Interstitial H (H(i)) in Si (charge state -1, C_3v symmetry) was studied in PBEsol at r2SCAN's lattice (remark: may depend on the cell's size and k-points), where its hydrogen–silicon bond distance in the defect center equals 1.758 Å.